Calculated properties

When Ir1 La6 O12 in #148 (uniaxially strained by +1.6% along [0001]) is calculated with r²SCAN, the lowest optical phonon at the zone centre (negative if imaginary) is 84.20 cm⁻¹.
We ran GGA-PBEsol on SrGeCl in R-3m and found that its lowest optical phonon at the zone centre (negative if imaginary) is 57.16 cm⁻¹.
When In5 N4 P1 in #160 (uniaxially strained by -0.75% along [0001]) is calculated with GGA-PBEsol, the lowest optical phonon at the zone centre (negative if imaginary) is 36.13 cm⁻¹.
When Ag1 Nb5 in #123 (with the lattice vectors of Nb5Cu) is calculated with PET-OMat-S (machine-learned potential), the lowest optical phonon at the zone centre (negative if imaginary) is 70.23 cm⁻¹.
When Cd1 Se3 Te1 Zn3 in #25 (uniaxially strained by +2.4% along [010]) is calculated with Stillinger-Weber (force field), the lowest optical phonon at the zone centre (negative if imaginary) is 61.64 cm⁻¹.
When ordered Mg0.5Zn0.5Y in #123 is calculated with GGA-PBEsol, the lowest optical phonon at the zone centre (negative if imaginary) is 107.6 cm⁻¹, the resistivity from phonons at 300 K (in the basal plane) is 110.5 μΩ cm, the resistivity from phonons at 300 K (along c) is 58.90 μΩ cm, the electron-phonon coupling constant λ is 0.479 and the electrons' mean free path at 300 K is 2.626 nm.
When La1 Sb2 Se2 Y3 in #6 (biaxially strained by -0.5% in the (100) plane) is calculated with r²SCAN, the lowest optical phonon at the zone centre (negative if imaginary) is 67.20 cm⁻¹.
When Ti4ZnInN2 in P-6m2 (-3% uniaxial strain along [1-100]) is calculated with HSE, the lowest optical phonon at the zone centre (negative if imaginary) is 79.19 cm⁻¹.
We ran HSE on TaCoSn in F-43m (on the lattice of VCoSn) and found that its lowest optical phonon at the zone centre (negative if imaginary) is 217.2 cm⁻¹.
We ran rVV10 on cinnabar (HgS) (+0.75% shear, axes [0001] and [1-100]) and found that its lowest optical phonon at the zone centre (negative if imaginary) is 35.18 cm⁻¹.
When O6 S1 Sn1 Sr1 in #149 is calculated with BEEF-vdW, the lowest optical phonon at the zone centre (negative if imaginary) is 125.0 cm⁻¹.
When ordered Hf0.75Zr0.25 in #221 is calculated with HSE, the lowest optical phonon at the zone centre (negative if imaginary) is 96.59 cm⁻¹.